{"formula": "B1 beryllium telluride", "xc": "DFT-PBEsol", "density of states within about 0.2 eV of the Fermi level [states/eV per atom]": 0.302, "mean Fermi velocity [10⁵ m/s]": 6.988, "energy relative to the zinc blende structure [meV/atom]": 441.7}
{"formula": "BeSiB", "sg": "F-43m", "xc": "DFT-HSE06", "computed band gap [eV]": 0.00}
{"formula": "NbNi2", "sg": "Immm", "case": "+1.2% biaxial strain in the (001) plane", "xc": "DFT-HSE06", "density of states within about 0.2 eV of the Fermi level [states/eV per atom]": 0.459, "mean Fermi velocity [10⁵ m/s]": 5.911}
{"formula": "InAlAsSb", "sg": "Pmm2", "case": "at 1 GPa", "xc": "DFT-HSE06", "computed smallest direct gap [eV]": 0.884}
{"formula": "InAlPSb", "sg": "P222_1", "xc": "DFT-HSE06", "computed smallest direct gap [eV]": 0.927}
{"formula": "InAlGa2O6", "sg": "Cm", "xc": "DFT-HSE06", "lattice constant a [Å]": 12.43, "lattice constant b [Å]": 3.091, "lattice constant c [Å]": 5.913, "density [g/cm³]": 5.670, "mean distance to the nearest neighbour [Å]": 1.876, "β of the conventional cell [°]": 103.3}
{"formula": "ST12 germanium", "case": "+1.12% shear strain between [110] and [001]", "xc": "DFT-r2SCAN", "energy relative to the unstrained cell [meV/atom]": 0.462, "shear stress [GPa]": 0.631}
{"formula": "MgY3S", "sg": "Pm-3m", "xc": "DFT-r2SCAN", "density [g/cm³]": 3.740, "mean distance to the nearest neighbour [Å]": 2.834, "lattice constant a [Å]": 5.235, "mean distance from the S site to its 6 nearest neighbours [Å]": 2.617}